DFT results

K2ClBr in C2/m, +2.25% shear strain between [100] and [010] / HSE06 hybrid DFT / computed E<sub>g</sub>: 5.84 eV
ordered Sn<sub>0.5</sub>Si<sub>0.5</sub>O<sub>2</sub> in No. 109, -2.4% equibiaxial strain in (001) / r2SCAN meta-GGA / computed E<sub>g</sub>: 3.48 eV
NiPdLa<sub>4</sub>O<sub>8</sub> in No. 12 / r2SCAN meta-GGA (remark: not the ground state) / computed E<sub>g</sub>: 0.00 eV
AgLaO<sub>2</sub> in No. 166, uniaxially strained by +2% along [0001], zero transverse strain / HSE06@PBE / computed E<sub>g</sub>: 4.17 eV
WMoN2 in Pmm2, +1.5% uniaxial strain along [100] / LAK / computed E<sub>g</sub>: 0.00 eV
Cs6ZnSnSe6 in Cm, on the lattice of Cs6ZnSnS6 / DFT (PBE) / computed E<sub>g</sub>: 1.69 eV
Sn<sub>3</sub>CdPb<sub>2</sub>Te<sub>6</sub> in No. 123, -1% [110] uniaxial strain / HSE06 hybrid DFT / computed E<sub>g</sub>: 0.00 eV
ZrSiN<sub>2</sub>O in No. 9, with the lattice vectors of GeSiN<sub>2</sub>O / r2SCAN meta-GGA / computed E<sub>g</sub>: 3.61 eV
Zr<sub>3</sub>GeO<sub>8</sub> in No. 121, +2.4% equibiaxial strain in (001) / DFT (PBE) / computed E<sub>g</sub>: 3.85 eV
ordered Si<sub>0.5</sub>Ge<sub>0.5</sub> in No. 51, +3% equibiaxial strain in (010) / HSEsol / computed E<sub>g</sub>: 0.37 eV; vs measured: Si0.5Ge0.5 (alloy, amorphous): optical gap = 1.43 eV (film, hydrogenated a-Si,Ge:H, about 50 at.% Ge, magnetron sputtered, Tauc plot)
LiRuCd2 in Fm-3m / RPBE / computed E<sub>g</sub>: 0.00 eV
ReMoSe<sub>4</sub> in No. 187, at 6 GPa / optB88-vdW / computed E<sub>g</sub>: 0.00 eV